First-principles data

AlIn$_2$PdRh$_2$Zr$_3$ in Amm2 / PBEsol / electronic density of states near the Fermi level (within about 0.2 eV): 0.529 states/eV per atom
Ru, -1.6% equibiaxial strain in (0001) / PBEsol / electronic density of states near the Fermi level (within about 0.2 eV): 0.745 states/eV per atom / Fermi-surface average of v$_F$: 7.303 10⁵ m/s / average in-plane stress (σ$_{xx}$ + σ$_{yy}$)/2 (tensile > 0): -12.73 GPa
Ge$_3$Y in Cmcm / PBEsol / electronic density of states near the Fermi level (within about 0.2 eV): 0.312 states/eV per atom / modulus of rigidity (Hill average): 58.60 GPa / Young's modulus E in the Hill approximation: 142.3 GPa / ν (Hill average): 0.214 / polycrystalline longitudinal elastic wave velocity v$_l$: 5.032 km/s / polycrystalline shear wave velocity: 3.035 km/s
YHf2Al4 in I4/mmm, +1.6% biaxial strain in the (001) plane / PBEsol / electronic density of states near the Fermi level (within about 0.2 eV): 0.880 states/eV per atom / elastic strain energy: 6.132 meV per atom / average in-plane stress (σ$_{xx}$ + σ$_{yy}$)/2 (tensile > 0): 2.999 GPa
VCr2Mn3 in P4/mmm, +3.38% shear strain between [001] and [110] / SOGGA / electronic density of states near the Fermi level (within about 0.2 eV): 1.349 states/eV per atom
Se$_2$V in R3m, lattice fixed to that of TaSe$_2$ / rev-vdW-DF2 / electronic density of states near the Fermi level (within about 0.2 eV): 0.557 states/eV per atom / spin polarization around the Fermi energy: -21.70 % / max. atomic spin moment m$_s$: 0.901 μB
MgInSnSb in P4mm, -0.75% uniaxial strain along [001] / LDA (remark: doubtful) / electronic density of states near the Fermi level (within about 0.2 eV): 0.426 states/eV per atom / Fermi-surface average of v$_F$: 9.087 10⁵ m/s
Ta2HfS2Se4 in P3m1, at 3 GPa / rev-vdW-DF2 / electronic density of states near the Fermi level (within about 0.2 eV): 0.611 states/eV per atom
CoIrSc$_6$ in I4/mmm / r²SCAN / electronic density of states near the Fermi level (within about 0.2 eV): 1.165 states/eV per atom / spin polarization around the Fermi energy: -4.76 % / max. atomic spin moment m$_s$: 1.423 μB
rutile O$_2$Ta, +2.25% strain applied along the [100] axis / LAK / electronic density of states near the Fermi level (within about 0.2 eV): 0.340 states/eV per atom
CoLaSi$_2$ in Cmcm / PBEsol / electronic density of states near the Fermi level (within about 0.2 eV): 0.614 states/eV per atom
CdHgSeTe in P4/nmm / LDA / electronic density of states near the Fermi level (within about 0.2 eV): 0.472 states/eV per atom
AlIrLi2 in I4/mmm / SG4 (remark: doubtful) / electronic density of states near the Fermi level (within about 0.2 eV): 0.440 states/eV per atom / Fermi-surface average of v$_F$: 6.061 10⁵ m/s
Heusler AlCu$_2$Ti / r²SCAN / electronic density of states near the Fermi level (within about 0.2 eV): 0.406 states/eV per atom / Fermi-surface average of v$_F$: 5.191 10⁵ m/s / modulus of rigidity (Hill average): 66.79 GPa / Young's modulus E in the Hill approximation: 174.4 GPa / elastic stiffness coefficient c$_{11}$: 191.4 GPa / elastic stiffness coefficient c$_{12}$: 128.4 GPa
Ce$_3$GeN in Pm$\bar{3}$m / r²SCAN / electronic density of states near the Fermi level (within about 0.2 eV): 1.440 states/eV per atom / spin polarization around the Fermi energy: 46.03 % / max. atomic spin moment m$_s$: 0.844 μB
Al$_4$Au$_3$GeLa$_2$ in P$\bar{4}$m2, -3% strain applied along the [100] axis / PBEsol / electronic density of states near the Fermi level (within about 0.2 eV): 0.383 states/eV per atom / elastic strain energy: 5.460 meV per atom / longitudinal stress in uniaxial tension (+) or compression (−): -3.109 GPa
Ca$_4$Mn$_3$Zn in Pmm2 / BEEF-vdW / electronic density of states near the Fermi level (within about 0.2 eV): 1.011 states/eV per atom / spin polarization around the Fermi energy: -45.39 % / max. atomic spin moment m$_s$: 3.799 μB
Zr6AlCrO2 in Amm2, at 8 GPa / PBEsol / electronic density of states near the Fermi level (within about 0.2 eV): 0.691 states/eV per atom
Ga$_2$InSe$_4$ in P$\bar{4}$2m, +2.4% (100) biaxial strain, out-of-plane dimension fixed / r²SCAN / electronic density of states near the Fermi level (within about 0.2 eV): 0.328 states/eV per atom
Ir$_3$Pb$_2$Sc$_2$ in R3m, lattice fixed to that of Sc$_2$Ir$_3$Sn$_2$ / optB88-vdW / electronic density of states near the Fermi level (within about 0.2 eV): 0.375 states/eV per atom
Al$_3$Sc$_2$Ti$_2$W in I$\bar{4}$m2 / LDA / electronic density of states near the Fermi level (within about 0.2 eV): 0.615 states/eV per atom
Au$_2$In$_2$Sn$_3$ in I4/mmm, +1.5% strain applied along the [010] axis / mBEEF / electronic density of states near the Fermi level (within about 0.2 eV): 0.405 states/eV per atom
Pd2Ni3In2 in C2/m / PBEsol / electronic density of states near the Fermi level (within about 0.2 eV): 0.708 states/eV per atom
CoFePdPt in Pmmm / LDA / electronic density of states near the Fermi level (within about 0.2 eV): 0.801 states/eV per atom / Fermi-surface average of v$_F$: 3.350 10⁵ m/s / spin polarization around the Fermi energy: -50.66 % / max. atomic spin moment m$_s$: 2.865 μB